First-principles data

Calculations on a Li–H defect pair (Li_Ga–H_i) in hexagonal gallium nitride (charge +1, spin 1, about Cs symmetry, nucleus: Ga with 4 N at 1.93 to 1.95 Å, 1.95 Å from the atom with the most spin, mean of 2 alike, the lower in isotropic coupling's size of 2 such) with HSE (remark: the isotropic part lacks core polarization) yield a ⁶⁹Ga isotropic hyperfine coupling of -50.8 MHz and a Ga-69 dipolar hyperfine constant A_dip (A∥ = A_iso + 2A_dip) of 0.71 MHz.
With r2SCAN on HSE06 geometries, we obtain for an Ir-on-Ga substitution in zinc-blende gallium arsenide (space group F-43m, no. 216) (charge +1, spin 1/2, about C3v symmetry, nucleus: Ga with 4 As at 2.44 to 2.48 Å, 4.08 Å from the atom with the most spin, mean of 3 alike) (remark: sensitive to the k-mesh; rough, as it's sensitive to the k-mesh; the isotropic part lacks core polarization; in a test radical the isotropic part was over 25% off the all-electron value) a ⁶⁹Ga isotropic hyperfine coupling of 146 MHz and a Ga-69 dipolar hyperfine constant A_dip (A∥ = A_iso + 2A_dip) of 9.44 MHz.
With PBEsol on HSE06 geometries, we obtain for a Mg–Mg defect pair (Mg_Ga–Mg_Ga) in β-gallium oxide (space group C2/m, no. 12) (charge +1, spin 3/2, on the Ga site with 6 O at a mean 2.00 Å and the Ga site with 6 O at a mean 2.00 Å, about C1 symmetry, nucleus: Ga with 4 O at 1.81 to 1.91 Å, 3.63 Å from the atom with the most spin) (remark: the isotropic part lacks core polarization) a ⁶⁹Ga isotropic hyperfine coupling of -22.2 MHz and a Ga-69 dipolar hyperfine constant A_dip (A∥ = A_iso + 2A_dip) of 0.65 MHz.
Calculations on a vacancy–H defect pair (V_P–H_i) in zinc-blende gallium phosphide (space group F-43m, no. 216) (charge +1, spin 1/2, about Cs symmetry, nucleus: Ga with 4 P at 2.36 to 2.38 Å, 3.87 Å from the atom with the most spin, mean of 2 alike) with PBEsol on HSE06 geometries (remark: this charge is never the stable one; the isotropic part lacks core polarization) yield a ⁶⁹Ga isotropic hyperfine coupling of 65.5 MHz and a Ga-69 dipolar hyperfine constant A_dip (A∥ = A_iso + 2A_dip) of 2.93 MHz.